DFT results

[RPBE] interstitial C at the Σ7 (321)[-111] symmetric tilt grain boundary in bcc W, carbon at an areal density of one atom per 0.38 nm² of interface, tensile loading normal to the interface at 0 K, no transverse strain allowed, 60-site bicrystal with a minimum width of 5.5 Å and interfaces 13 Å apart (remark: not checked against measurements): last normal stress before it first gives way = 25.7 GPa